DFT results

| formula | symmetry | case | method | atomic volume [Å³/atom] |
|---|---|---|---|---|
| Ba4BiAs | Cmcm | - | PET-OMAD-S (machine-learned potential) | 39.7 |
| Rb4FeSbCl12 | P4/mmm | -1% biaxial strain in the (001) plane | DFT-PBE | 30.8 |